First-principles data

With RPBE//rev-vdW-DF2, we obtain for the reaction Rh(CH2CCH2)* → Rh* + CH2CCH2* on Si-terminated MnP-type RhSi(011) (axes b < a < c) (remark: this method puts whole depositions too far uphill) an energy of reaction with all species adsorbed separately of 0.48 eV. Calculations on SiI3OH(ads) → SiI2OH(ads) + I(ads) on Si-terminated tetragonal WSi2(112) with rev-vdW-DF2 (remark: not checked against measurements) yield an energy of reaction with all species adsorbed separately of -1.69 eV. Calculations on the reaction Rh(CH2CHCHCH2)(Cp)* + O* → Rh(cyclo[CCHCHCHCH])(CH2CHCHCH2)* + OH* on Rh(211) with r2SCAN+rVV10//rev-vdW-DF2 (remark: this method puts whole depositions too far uphill; the slab's lower magnetic state isn't used) yield an energy of reaction with all species adsorbed separately of -1.20 eV. With RPBE//rev-vdW-DF2, we obtain for breakdown of RuO(C6H6) already adsorbed on ruthenium (0001) into RuO* and C6H6* (remark: this method puts whole depositions too far uphill) an energy of reaction with all species adsorbed separately of -0.69 eV. With optB88-vdW//r2SCAN+rVV10, we obtain for the reaction InCp → In* + C5H5* (InCp = (cyclopentadienyl)indium) on OH-terminated amorphous Al2O3 (7.2 OH nm⁻²) (cell footprint 1.11 nm²) (remark: not checked against measurements; one patch of a glass that a learned potential made; other bonds change too; the slab has a lower form) an energy change of reaction from isolated reactants to adsorbed products of -0.08 eV. Calculations on SiClF3* → SiF3* + Cl* on the Si-terminated Mo3Si(110) surface with RPBE//rev-vdW-DF2 (remark: not checked against measurements) yield an energy of reaction with all species adsorbed separately of -0.43 eV. With RPBE//rev-vdW-DF2, we obtain for the reaction C2H5* → CH3* + CH2* on Al-terminated θ-CuAl2(001) (remark: not checked against measurements) an energy of reaction with all species adsorbed separately of -0.37 eV. With HSE06-D3(BJ)//r2SCAN+rVV10, we obtain for the reaction N-H* + SiHCl3 → N-SiHCl2* + HCl on amorphous Si3N4 with 4.3 NH2 and 4.3 NH per nm² (1.16 nm² cell) (remark: not checked against measurements; its edge-sharing tetrahedra may be unusually reactive; one patch of a glass that a learned potential made; the adsorbed by-product has given its proton to another atom; the slab has a lower form) an energy change of reaction from isolated reactants to adsorbed products of -1.18 eV and a desorption energy of the gaseous by-product of 0.90 eV. With RPBE//rev-vdW-DF2, we obtain for cyclo[C(CH2CH3)(SiCl)CHCHCHCH]* → cyclo[C(CH2CH3)(Si)CHCHCHCH]* + Cl* on Ru/Si-terminated CsCl-type RuSi(110) (remark: not checked against measurements) an energy of reaction with all species adsorbed separately of 0.85 eV. With HSE06-D3(BJ)//r2SCAN+rVV10, we obtain for the reaction O-H* + Ru(EtCp)2 → O-Ru(EtCp)* + EtCpH (Ru(EtCp)2 = bis(ethylcyclopentadienyl)ruthenium) at a full inhibitor layer of (dimethylamino)dimethyl(3,3,3-trifluoropropyl)silane (bound by SiMe2(C2H4CF3)(NMe2) + H* → SiC5H10F3* + C2H7N; 0.7 per nm²) on methylated a-SiO2 slab modeling SiOCH, bearing 2.8 Si-CH3 groups and 1.4 OH groups per nm² (cell footprint 1.45 nm²) (remark: not checked against measurements; includes a rearrangement of the surface; one patch of a glass that a learned potential made; the slab may have a lower form) an energy change of reaction from isolated reactants to adsorbed products of 1.17 eV and a ΔE_rxn (separated reactants → separated products) of 2.48 eV. With rev-vdW-DF2, we obtain for the reaction cyclo[C(CH2CH3)(SiCl)CHCHCHCH]* → cyclo[C(CH2CH3)(Si)CHCHCHCH]* + Cl* on Si-terminated IrSi(011) (axes b < a < c) (remark: not checked against measurements) an energy of reaction with all species adsorbed separately of 0.06 eV. With r2SCAN+rVV10//rev-vdW-DF2, we obtain for AlH(CH3)Cl* → AlH(CH3)* + Cl* on Al/Co-terminated CoAl(110) (remark: this method puts whole depositions too far uphill; the slab's lower magnetic state isn't used) an energy of reaction with all species adsorbed separately of -0.51 eV. With optB88-vdW//rev-vdW-DF2, we obtain for the reaction CH3C(C)CH3* + O* → CH3C(C)CH2* + OH* on the W(110) surface (remark: not checked against measurements) an energy of reaction with all species adsorbed separately of 0.70 eV. Calculations on the reaction CH2CHCH* → C2H2* + CH2* on Cu(111) with r2SCAN+rVV10//rev-vdW-DF2 (remark: not checked against measurements) yield an energy of reaction with all species adsorbed separately of 0.86 eV. Calculations on the reaction NH3(g) → NH2* + H* (dissociative adsorption; NH2 goes to the Si adatom and H to the Si rest atom) at an adatom and the nearest rest atom (bare Si and bare Si) on clean Si(111)-2×2 with adatoms (1.54 nm² cell) with HSE06-D3(BJ)//r2SCAN+rVV10 (remark: not checked against measurements) yield an energy of reaction from isolated reactants to product of -2.15 eV. Calculations on the reaction O-H* + MoO2Cl2 → O-MoO2Cl* + HCl at a full inhibitor layer of 3-hexyne (bound by hexyne + H* → C6H11*; 2.7 per nm²) on OH-terminated amorphous TiO2 (4.1 OH nm⁻²) (cell footprint 1.46 nm²) with r2SCAN+rVV10 (remark: not checked against measurements; one patch of a glass that a learned potential made) yield an energy change of reaction from isolated reactants to adsorbed products of -0.48 eV. With HSE06-D3(BJ)//r2SCAN+rVV10, we obtain for the reaction Hf(NMe2)4 → HfC8H24N4(H)* (in which the surface's O-H bond parts, with what it took from the surface in brackets; Hf(NMe2)4 = tetrakis(dimethylamido)hafnium) at a full inhibitor layer of ethanethiol (bound by EtSH + OH* → C2H5S* + H2O; 3.3 per nm²) on OH-terminated amorphous HfO2 (6.7 OH nm⁻²) (cell footprint 1.19 nm²) (remark: not checked against measurements; one patch of a glass that a learned potential made) an energy change of reaction from isolated reactants to adsorbed products of -1.45 eV. With optB88-vdW//rev-vdW-DF2, we obtain for HCHO* → CH2* + O* on Al/Sc-terminated Al3Sc(111) (remark: not checked against measurements) an energy of reaction with all species adsorbed separately of -2.02 eV. Calculations on the reaction O-[C5H13O2Si]* + Hf(NMe2)4 → O-Hf(NMe2)3* + [C5H13O2Si]NMe2 (Hf(NMe2)4 = tetrakis(dimethylamido)hafnium) at a full inhibitor layer of trimethoxy(propyl)silane (bound by Si(nPr)(OMe)3 + H* → SiC5H13O2* + CH4O; 1.6 per nm²) on OH-terminated amorphous Ta2O5 (4.7 OH nm⁻²) (cell footprint 1.27 nm²) with rev-vdW-DF2//r2SCAN+rVV10 (remark: not checked against measurements; one patch of a glass that a learned potential made; other bonds change too; the separated products may be too high; the slab has a lower form) yield a ΔE_rxn (separated reactants → separated products) of 0.07 eV. With optB88-vdW//r2SCAN+rVV10, we obtain for the reaction Ru(EtCp)* + H2 → RuH* + EtCpH on amorphous WO3 with 4.1 OH per nm² (a model of tungsten's native oxide), carrying the product of O-H* + Ru(EtCp)2 → O-Ru(EtCp)* + EtCpH (1.46 nm² cell) (remark: not checked against measurements; one patch of a glass that a learned potential made; the reference surface relaxed to a lower form) a ΔE_rxn (separated reactants → separated products) of 2.77 eV. With rev-vdW-DF2, we obtain for SiH2I* → SiHI* + H* on the Si-terminated TaSi2(10-12) surface (remark: not checked against measurements) an energy of reaction with all species adsorbed separately of -0.34 eV. Calculations on the reaction MoN* → Mo* + N* on Mo(111) with rev-vdW-DF2 (remark: this method puts whole depositions too far uphill) yield an energy of reaction with all species adsorbed separately of -0.32 eV. Calculations on the reaction CH3CHO* → CH3CO* + H* on Ir(211) with r2SCAN+rVV10//rev-vdW-DF2 (remark: not checked against measurements) yield an energy of reaction with all species adsorbed separately of -0.93 eV. Calculations on the reaction CH3* + H* → CH4(g) (recombinative desorption) at the two atoms of the upper terrace's last dimer (Si-CH3 and Ge-H) on H-covered Si(001)-(2×1) with rebonded SB step edges, apart from the reacting sites (cell cross-section 4.73 nm² parallel to the surface) with r2SCAN+rVV10 (remark: not checked against measurements) yield a ΔE_rxn (separated products) of 1.56 eV, a reaction energy to the adsorbed products, before desorption of 1.40 eV and a desorption energy of the gaseous product of 0.16 eV.